Computed values

We ran rev-vdW-DF2 on the phase change ZrCl4 (solid) → ZrCl4 (gas) (chain structure, space group P2/c, 2 formula units per primitive cell) (remark: this method missed its lab check on differences between like compounds) and found that its ΔZPE of sublimation is -2.9 kJ mol⁻¹.
When solid C4H11ClSi (SMILES C[Si](C)(C)CCl) (molecular crystal, space group Pna21, 4 formula units per primitive cell) is calculated with rev-vdW-DF2 (remark: this method missed its lab check on differences between like compounds), the ΔZPE of sublimation is -2.6 kJ mol⁻¹.